crystal & symmetry & system & functional & V/N [Å³/atom] \\
\hline
InGaSeTe & P3m1 & -0.5% biaxial strain in the (0001) plane & r2SCAN+D4+SOC & 30.1 \\
K$_{3}$Ag$_{3}$Sb$_{2}$ & R-3m, No. 166 & - & GGA-PBEsol & 29.9 \\
Os2O5 & C2/m & - & PET-OMat-S (machine-learned potential) & 13.4 \\
Ba3FeBi2O9 & P-3m1 & at 6 GPa & HSE06 & 14.2 \\